Compound	Symmetry	System	Theory	Remark	Electron affinity (EA) [eV]
YSeF	P4/nmm	(101) surface, 10.1 Å film	r²SCAN	-	2.41
NbVO5(0 1 0) slab	P21/m, monoclinic	3.7 Å film	HSE	-	4.20
ZnIn2SnSb4(1 0 0) slab	I-42m, tetragonal	6.4 Å film	r²SCAN	-	4.73
GeO2 (germanium(IV) oxide)	-	(001) slab, about 10 Å thick, with Te for the outermost O	GGA-PBEsol	-	4.18
ordered Mg0.25Cd0.25Zn0.5O(1 0 0) slab	I-4m2, tetragonal	11.1 Å film	HSEsol	-	3.33
In5GaP6	C2	(100) surface, 18.5 Å film	MS0	-	3.89
CaAl2Te4(1 0 0) slab	P4/nbm, tetragonal	12.0 Å film	HSE03	-	3.78
Zn3STe2(0 1 0) slab	Imm2, orthorhombic	12.4 Å film	BEEF-vdW	-	4.02
Pd2Se3	Cmcm, orthorhombic	ultrathin sheet, 2 layers	DFT-LDA	-	4.69
Na6OTe2(10-10) slab	P-3m1, trigonal	5.9 Å film	r²SCAN	-	3.44
ordered GaSe0.5S0.5	Pm, monoclinic	ultrathin sheet, 2 layers	DFT-LDA	-	4.09
BaMgS2	Pmmn	(100) surface, 12.5 Å film	r²SCAN+D4+SOC	-	1.82
MgZn2Te3(1 1 0) slab	Cmc21, orthorhombic	12.8 Å film	r²SCAN	-	3.15
MgCdZnS3(1 0 0) slab	Imm2, orthorhombic	7.9 Å film	GGA-PBEsol	-	3.88
Nb2Sn3S10	C2/m, monoclinic	ultrathin sheet, 2 layers	TASK	-	5.54
SrS2O6	-	Cl substituting for S in a sheet, 7.14% Cl	r²SCAN	-	4.68
KCaAs(1 0 0) slab	P4/nmm, tetragonal	12.7 Å film	HSE	-	2.30
CoAsTe(0 0 1) slab	P213, cubic	5.9 Å film	HISS	-	4.17
Sr4O3F2	C2/m	(001) surface, 15.3 Å film	PBEsol+D3	-	0.64
Al2V2O7(0 0 1) slab	C2/c, monoclinic	4.8 Å film	r²SCAN+D3(BJ)-ATM	-	4.58
LiEuO2(1 0 0) slab	Pnma, orthorhombic	11.3 Å film	HSE	doubtful	3.37
CuGa2AsTe2	-	(100) slab, about 10 Å thick (on the ordered crystal's own axes), with Bi for the outermost As	HSE	doubtful	3.86
RbKAuAs(1 1 0) slab	Ama2, orthorhombic	9.7 Å film	GGA-PBEsol	-	1.49
ordered Rb0.2Na0.8I(1 1 0) slab	C2/m, monoclinic	8.8 Å film	DFT-LDA	-	2.26